Computed values

CrMoO<sub>6</sub> [No. 11] was studied in rVV10, where its average distance from the Cr site to its 5 nearest neighbors equals 1.813 angstrom.
Within PET-OMat-S (machine-learned potential), Mn2HgSn [Pmmm] (remark: not the ground state) is found to have a VRH shear modulus G of 25.42 GPa, an isotropic Young's modulus in the Voigt–Reuss–Hill (VRH) scheme of 65.61 GPa, a polycrystalline Poisson's ratio ν (Hill average) of 0.290, a polycrystalline longitudinal elastic wave velocity v<sub>l</sub> of 2.953 km/s, a polycrystalline transverse sound velocity of 1.605 km/s and a Debye temperature Θ<sub>D</sub> from the average sound velocity of 203.2 K.
Within r²SCAN, Ba2SrTi3O9 [Cmmm] (+2.4% uniaxial strain along [100], other dimensions held) is found to have a calculated electronic band gap of 2.08 eV.
Sr<sub>2</sub>ZrRuO<sub>6</sub> [No. 87] was studied in HSE06, where its maximum atom-resolved spin moment equals 1.196 μB.
Within PBEsol, VSi [No. 65] is found to have an electronic density of states near the Fermi level (within about 0.2 eV) of 0.718 states/eV per atom and a mean carrier speed at the Fermi energy of 4.477 10⁵ m/s.
ordered ZnSe<sub>0.25</sub>Te<sub>0.75</sub> [No. 115] was studied in PET-OMAD-S (machine-learned potential), where its volume per atom equals 26.5 Å^3/atom.
Pb<sub>2</sub>MgSe<sub>3</sub> [No. 164] was studied in LDA, where its calculated electronic band gap equals 0.33 eV.
Within PET-OMAD-S (machine-learned potential), Fe<sub>2</sub>GeS<sub>2</sub>Se [No. 7] (uniaxially strained by -2.4% along [001], zero transverse strain) is found to have an E<sub>strained</sub> − E<sub>unstrained</sub> of 7.428 meV/atom and an applied uniaxial stress (σ > 0 for tension) of -7.227 GPa.